Simulation summary

Compound & Case & Functional & Remark & Log10 of the net rate per site in s⁻¹, ignoring competing reactions (150 °C) & Log10 of the net rate per site in s⁻¹, ignoring competing reactions (250 °C) & Log10 of the net rate per site in s⁻¹, ignoring competing reactions (350 °C) \\
\hline
amorphous SiO2 with 4.1 OH per nm² & reaction O-H* + Ru(acac)2(CO)2 → O-Ru(acac)(CO)2* + Hacac (Ru(acac)2(CO)2 = bis(acetylacetonato)dicarbonylruthenium) at a full inhibitor layer of bis(dimethylamino)dimethylsilane (bound by SiMe2(NMe2)2 + H* → SiC4H12N* + C2H7N; 2.1 per nm²), 1.45 nm² cell, gas at 10 Pa & transition-state theory on rev-vdW-DF2//r2SCAN+rVV10 & not checked against measurements; a structure isn't fully relaxed; from a constrained structure, not a true saddle; one patch of a glass that a learned potential made; the slab has a lower form; the top may be a constrained point on the way into the layer; with estimated vibrations & -26.8 & -22.4 & -19.4 \\
bare Ru(0001) slab & reaction Ru(cymene)(chd) → C16H21Ru* + H* (by C-H scission; Ru(cymene)(chd) = (1,3-cyclohexadiene)(p-cymene)ruthenium) at a full inhibitor layer of aniline (bound by aniline → C6H6N* + ½ H2; 1.9 per nm²), 1.57 nm² cell, gas at 10 Pa & transition-state theory on optB88-vdW//r2SCAN+rVV10 & not checked against measurements; assumes that the H is carried off; with estimated vibrations & 2.8 & 1.8 & 1.1 \\
amorphous Si3N4 with 4.3 NH2 and 4.3 NH per nm² & reaction N-H* + Hf(OiPr)4 → N-Hf(OiPr)3* + iPrOH (Hf(OiPr)4 = tetraisopropoxohafnium) at a full inhibitor layer of acetylacetone (enol) (bound by Hacac + NH2* → C5H7O2* + NH3; 3.4 per nm²), 1.16 nm² cell, gas at 10 Pa & transition-state theory on rev-vdW-DF2//r2SCAN+rVV10 & not checked against measurements; crowded by its periodic images; from a constrained structure, not a true saddle; its edge-sharing tetrahedra may be unusually reactive; one patch of a glass that a learned potential made; the final products' energy is unknown; the slab has a lower form; with estimated vibrations & -59.4 & -49.3 & -42.3 \\
bare W(110) slab & reaction [C5H4N]* + Mo(NtBu)2(NMe2)2 → NMe2* + [C5H4N]Mo(NtBu)2(NMe2)* (Mo(NtBu)2(NMe2)2 = bis(tert-butylimido)bis(dimethylamido)molybdenum) at a full inhibitor layer of pyridine (bound by pyridine → C5H4N* + ½ H2; 4.7 per nm²), less one molecule per cell,, 1.48 nm² cell, gas at 10 Pa & transition-state theory on r2SCAN+rVV10 & not checked against measurements; the product can fall back, so it assumes a further step that takes 1 s; with estimated vibrations & -23.8 & -23.0 & -22.4 \\